compound; space group; case; theory; calculated band gap Eg [eV]
FeWTa₂; P4/mmm, no. 123; non-spin-polarized; DFT (LDA); 0.00
AsOF; Cc, no. 9; -; DD-r2SCANH; 7.48